Calculated properties

formula & method & hole barrier from Ca$_3$WO$_6$ into SrTiO$_3$ [eV] & electron barrier from SrTiO$_3$ into Ca$_3$WO$_6$ [eV] \\
\hline
Ca$_3$WO$_6$(001) on top of SrTiO$_3$(110), fit 2 & r2SCAN+rVV10 with HSE06 band edges & -1.20 & 0.0832 \\